Calculated properties

Formula	Space group	Theory	Volume per atom [Å³ per atom]
LaCsSTe	No. 160	SG4	36.1